hexagonal VCo6Ge6 in P6/mmm was studied in DFT-PBEsol, where its lattice constant a equals 4.932 Å, its lattice constant c equals 7.612 Å, its density equals 8.700 g/cm³, its mean distance to the nearest neighbour equals 2.403 Å and its shortest distance between two atoms equals 2.368 Å. Within PET-OMat-S (machine-learned potential), monoclinic MgIn2Ru3Co6C3 in C2/m is found to have a formation energy of 0.0 eV per atom.